Calculated properties

At the r²SCAN+rVV10 level, Ti₃NbAs₅ (space group P6̄2m, hexagonal) shows a magnetic moment per atom of 0.00 μB per atom.
At the r²SCAN+U+rVV10 level, MnCrF₇ (space group P2₁/c, monoclinic) shows a computed smallest direct band-gap energy Eg,dir of 0.95 eV.
According to r²SCAN+rVV10, NH4CdCl3-type RbPbI₃ has a magnetic moment per atom of 0.00 μB per atom.
At the r²SCAN level, Co4Sn5 (space group P2/m) (remark: the magnetic order is undecided) shows a highest magnetic moment on any atom of 1.97 μ_B, a Js of 0.39 T, an abs(P(EF)) of 48 % and a magnetic energy difference ΔE = E_other − EFM (lowest-energy other order) of 0.0 meV per magnetic atom.
According to r²SCAN+rVV10, Y₄FeAs₄O (space group I4mm, tetragonal) has an average volume per atom of 21.2 Å^3/atom.
At the r²SCAN+U level, Na₉Tl₃NiCo₇W₆O₃₂ (space group Cm, monoclinic) shows a mass per unit volume of 5.85 g/cm^3 and a decomposition energy ΔEd (compound minus competing phases) of 48 meV/atom.
At the r²SCAN level, Na4Mg4Pb3 (space group Immm) shows a formation enthalpy of -0.21 eV atom⁻¹.
At the r²SCAN+U level, Fe21Ga7O40 (space group P1) shows a highest magnetic moment on any atom of 3.96 μ_B and a magnetic energy difference ΔE = E_other − EFM (lowest-energy other order) of -129 meV per magnetic atom.
At the r²SCAN level, TaFeSi (space group Pnma, orthorhombic) shows a magnetic moment per atom of 0.00 μB per atom.
At the r²SCAN+DMFT at 600 K with a fixed double counting, paramagnetic level, ZrFe₂Co₂Al₈ (space group P4/nmm, tetragonal) (double counting: fixed, bands: r2scan, kelvin: 600) shows a DMFT gap in the paramagnetic phase of 0.0 eV, a largest PM-state long-lived site magnetic moment along one axis calculated with DMFT of 0.90 μ_B and a largest single-axis instantaneous local moment from dynamical mean-field theory of 1.84 μ_B.
According to GGA-PBEsol, the (20-25) surface of HfTa2W2B4C3 (space group P-6m2) has a surface energy per unit area of 3.42 J/m^2.
According to r²SCAN+U, Bi2V2O7 (space group Cc) has a mass per unit volume of 7.43 g/cm^3 and a decomposition energy ΔEd (compound minus competing phases) of 47 meV/atom.
At the r²SCAN level, Sr2InAlO5 (space group P21/m) shows a formation enthalpy of -2.80 eV atom⁻¹.
At the r²SCAN+rVV10 level, Al₄As₂Se₃ (space group Pnma, orthorhombic) shows a mass per unit volume of 3.94 g/cm^3, a decomposition energy ΔEd (compound minus competing phases) of 35 meV/atom and an atomisation energy per atom of 4.03 eV atom⁻¹.
According to HSE, Bi₂Mn₄O₉ (space group C2/c, monoclinic) has a computed band gap Eg of 2.00 eV.
At the r²SCAN level, stannite Cu₂CdSnSe₄ (space group I4̄2m, tetragonal) shows a formation enthalpy of -0.45 eV atom⁻¹.
According to r²SCAN, Mn₄AsPo₂ (space group I4/mmm, tetragonal) has an average volume per atom of 25.6 Å^3/atom.
According to r²SCAN, TiSi₂N₄ (space group Pnma, orthorhombic) has a formation enthalpy of -1.33 eV atom⁻¹.
According to r²SCAN, ZrTiVMn₂Ni (space group Cm, monoclinic) has an average volume per atom of 15.0 Å^3/atom.
At the r²SCAN level, CuGa₂Si₂ (space group P2/c, monoclinic) shows a formation enthalpy of -0.01 eV atom⁻¹.
According to r²SCAN+U, BaFe₂TiO₆ (space group Cm, monoclinic) has a formation enthalpy of -2.53 eV atom⁻¹.
According to the RPA on the spins' coupling (on r²SCAN+U's orbitals), Mg₂VO₃ (space group Pmma, orthorhombic) has an E_AFM − EFM (RPA) of -318 meV per magnetic atom.
At the r²SCAN level, WCuSi (space group P2/c) shows a magnetic moment per atom of 0.00 μB per atom.
According to r²SCAN, Zn5O4 (space group P1) has a computed band gap Eg of 0.00 eV.